HSE gives Y on Al's site next to a vacancy of O in α-Al2O3 [R-3c] (charge -1, spin 1/2, about C1 symmetry, nucleus: O with 4 Al at 1.84 to 2.05 Å, 2.99 Å from the atom with the most spin) an isotropic ¹⁷O hyperfine coupling a of -56.4 MHz, an axial ¹⁷O hyperfine coupling b (A∥ = a + 2b) of -5.02 MHz, a quadrupole coupling eQVzz/h of ¹⁷O of 2.59 MHz, a field-gradient asymmetry η of 0.43, a net spin on the atom (in its Voronoi cell) of 0.042 electrons and a net s spin on the atom (in its PAW sphere) of 0.006 electrons.
PBEsol on HSE06 geometries gives Hf on La's site next to a vacancy of O in hexagonal La2O3 [P-3m1] (charge 0, spin 1/2, on the O site with 4 La at a mean 2.39 Å, about Cs symmetry, nucleus: O with 1 Hf at 2.04 Å and 3 La at 2.38 to 2.47 Å, 2.45 Å from the atom with the most spin, mean of 2 alike) (remark: this charge is never the stable one) an isotropic ¹⁷O hyperfine coupling a of 0.10 MHz, an axial ¹⁷O hyperfine coupling b (A∥ = a + 2b) of -3.08 MHz and a net spin on the atom (in its Voronoi cell) of 0.044 electrons.
PBEsol on HSE06 geometries predicts that the aluminum–tantalum complex (Al_Hf–Ta_Hf) in m-hafnium oxide (charge -1, spin 1/2, about C1 symmetry, nucleus: O with 1 Al at 2.10 Å, 2 Hf at 2.15 to 2.36 Å and 1 Ta at 2.23 Å, 2.23 Å from the atom with the most spin) has an isotropic ¹⁷O hyperfine coupling a of 0.61 MHz, an axial ¹⁷O hyperfine coupling b (A∥ = a + 2b) of -3.36 MHz, a quadrupole coupling eQVzz/h of ¹⁷O of 1.64 MHz and a net spin on the atom (in its Voronoi cell) of 0.031 electrons.
HSE predicts that the beryllium–germanium complex (Be_Ga–Ge_Ga) in β-gallium oxide (charge +1, spin 1/2, on the Ga site with 4 O at a mean 1.84 Å and the Ga site with 4 O at a mean 1.84 Å, about C1 symmetry, nucleus: O with 1 Be at 1.60 Å and 2 Ga at 1.84 to 1.95 Å, 2.65 Å from the atom with the most spin) has an isotropic ¹⁷O hyperfine coupling a of -4.48 MHz, an axial ¹⁷O hyperfine coupling b (A∥ = a + 2b) of -5.37 MHz, a quadrupole coupling eQVzz/h of ¹⁷O of 5.62 MHz, a field-gradient asymmetry η of 0.37, a net spin on the atom (in its Voronoi cell) of 0.029 electrons and a net s spin on the atom (in its PAW sphere) of 0.001 electrons.
HSE gives the gallium–gallium complex (Ga_Mg–Ga_Mg) in magnesium oxide [Fm-3m] (charge -1, spin 1/2, about C2h symmetry, nucleus: O with 4 Mg at 1.90 to 2.12 Å and 1 Ga at 2.13 Å, 2.13 Å from the atom with the most spin, mean of 2 alike) (remark: this charge is never the stable one) an isotropic ¹⁷O hyperfine coupling a of 11.5 MHz, an axial ¹⁷O hyperfine coupling b (A∥ = a + 2b) of -9.67 MHz, a quadrupole coupling eQVzz/h of ¹⁷O of 2.88 MHz, a field-gradient asymmetry η of 0.11, a net spin on the atom (in its Voronoi cell) of 0.039 electrons and a net s spin on the atom (in its PAW sphere) of -0.001 electrons.
DD-PBE0 on HSE06 geometries gives a tin atom occupying an yttrium lattice site in cubic yttrium oxide [Ia-3] (charge -2, spin 1/2, on the Y site with 6 O at a mean 2.28 Å, about C3 symmetry, nucleus: O with 3 Y at 2.18 to 2.29 Å and 1 Sn at 2.39 Å, 2.39 Å from the atom with the most spin, mean of 3 alike) (remark: this charge is never the stable one) an isotropic ¹⁷O hyperfine coupling a of 0.16 MHz, an axial ¹⁷O hyperfine coupling b (A∥ = a + 2b) of -3.55 MHz, a quadrupole coupling eQVzz/h of ¹⁷O of -1.64 MHz and a net spin on the atom (in its Voronoi cell) of 0.031 electrons.
r²SCAN on HSE06 geometries gives Ge on Zr's site next to Hf on Zr's site in monoclinic ZrO2 [P21/c] (charge -1, spin 1/2, about C1 symmetry, nucleus: O with 1 Ge at 1.84 Å, 1 Zr at 2.07 Å and 1 Hf at 2.15 Å, 1.84 Å from the atom with the most spin) (remark: this charge is never the stable one; in a test radical the isotropic part was over 25% off the all-electron value) an isotropic ¹⁷O hyperfine coupling a of -49.2 MHz and an axial ¹⁷O hyperfine coupling b (A∥ = a + 2b) of -13.3 MHz.
PBEsol on HSE06 geometries gives a nickel atom occupying a titanium lattice site in rutile titanium dioxide [P42/mnm] (charge -2, spin 1, about D2h symmetry, nucleus: O with 3 Ti at 1.94 to 1.97 Å, 4.53 Å from the atom with the most spin, mean of 2 alike) an isotropic ¹⁷O hyperfine coupling a of -0.61 MHz, an axial ¹⁷O hyperfine coupling b (A∥ = a + 2b) of -0.38 MHz, a quadrupole coupling eQVzz/h of ¹⁷O of 0.99 MHz and a net spin on the atom (in its Voronoi cell) of 0.004 electrons.
HSE predicts that a vanadium atom occupying a zinc lattice site in wurtzite zinc oxide [P63mc] (charge +1, spin 1, about C3v symmetry, nucleus: O with 1 V at 1.91 Å and 3 Zn at 2.02 to 2.04 Å, 1.91 Å from the atom with the most spin, mean of 3 alike) has an isotropic ¹⁷O hyperfine coupling a of 2.90 MHz, an axial ¹⁷O hyperfine coupling b (A∥ = a + 2b) of 1.94 MHz, a quadrupole coupling eQVzz/h of ¹⁷O of -0.35 MHz, a field-gradient asymmetry η of 0.56, a net spin on the atom (in its Voronoi cell) of 0.028 electrons and a net s spin on the atom (in its PAW sphere) of -0.001 electrons.
DD-PBE0 on HSE06 geometries predicts that the fluorine–nitrogen complex (F_O–N_O) in zircon (ZrSiO4) (charge -1, spin 1/2, about Cs symmetry, nucleus: O with 1 Si at 1.62 Å and 2 Zr at 2.14 to 2.27 Å, 2.27 Å from the atom with the most spin) (remark: this charge is never the stable one) has an isotropic ¹⁷O hyperfine coupling a of 1.41 MHz, an axial ¹⁷O hyperfine coupling b (A∥ = a + 2b) of -0.76 MHz, a quadrupole coupling eQVzz/h of ¹⁷O of -3.23 MHz and a net spin on the atom (in its Voronoi cell) of 0.010 electrons.
PBEsol on HSE06 geometries gives B on Si's site next to F on O's site in HfSiO4 [I41/amd] (charge +1, spin 1/2, about Cs symmetry, nucleus: O with 1 B at 1.43 Å and 2 Hf at 2.38 to 2.50 Å, with the most spin) an isotropic ¹⁷O hyperfine coupling a of -20.8 MHz, an axial ¹⁷O hyperfine coupling b (A∥ = a + 2b) of -70.4 MHz, a quadrupole coupling eQVzz/h of ¹⁷O of -4.23 MHz and a net spin on the atom (in its Voronoi cell) of 0.467 electrons.
DD-PBE0 on HSE06 geometries gives a gold atom occupying a tin lattice site in rutile tin dioxide [P42/mnm] (charge -1, spin 1, about D2h symmetry, nucleus: O with 2 Sn at 2.02 Å and 1 Au at 2.16 Å, 2.16 Å from the atom with the most spin, mean of 4 alike) (remark: the ground state is unsure) an isotropic ¹⁷O hyperfine coupling a of -48.2 MHz, an axial ¹⁷O hyperfine coupling b (A∥ = a + 2b) of -12.8 MHz, a quadrupole coupling eQVzz/h of ¹⁷O of 7.57 MHz and a net spin on the atom (in its Voronoi cell) of 0.152 electrons.
PBEsol on HSE06 geometries gives the hafnium–sulfur complex (Hf_Si–S_O) in α-quartz silica (charge +3, spin 1/2, about C1 symmetry, nucleus: O with 2 Si at 1.62 to 1.63 Å, 2.78 Å from the atom with the most spin) an isotropic ¹⁷O hyperfine coupling a of -16.8 MHz, an axial ¹⁷O hyperfine coupling b (A∥ = a + 2b) of -7.25 MHz, a quadrupole coupling eQVzz/h of ¹⁷O of -4.91 MHz and a net spin on the atom (in its Voronoi cell) of 0.049 electrons.
r²SCAN on HSE06 geometries gives Al on Hf's site next to Ti on Hf's site in HfZrO4 [Pc] (polar orthorhombic phase, Hf and Zr in alternate (001) planes, charge -2, spin 1/2, about C1 symmetry, nucleus: O with 1 Ti at 1.98 Å and 2 Zr at 2.04 to 2.16 Å, 1.98 Å from the atom with the most spin) (remark: in a test radical the isotropic part was over 25% off the all-electron value) an isotropic ¹⁷O hyperfine coupling a of 4.50 MHz and an axial ¹⁷O hyperfine coupling b (A∥ = a + 2b) of -0.87 MHz.
HSE gives a molybdenum atom occupying a titanium lattice site in tetragonal strontium titanate (charge +1, spin 1/2, about C1 symmetry, nucleus: O with 1 Ti at 1.91 Å, 1 Mo at 2.02 Å and 2 Sr at 2.71 to 2.74 Å, 2.02 Å from the atom with the most spin) (remark: some of the distortion may be the host's own) an isotropic ¹⁷O hyperfine coupling a of 1.82 MHz, an axial ¹⁷O hyperfine coupling b (A∥ = a + 2b) of -4.56 MHz, a quadrupole coupling eQVzz/h of ¹⁷O of -1.81 MHz, a field-gradient asymmetry η of 0.21, a net spin on the atom (in its Voronoi cell) of 0.038 electrons and a net p spin on the atom (in its PAW sphere) of 0.013 electrons.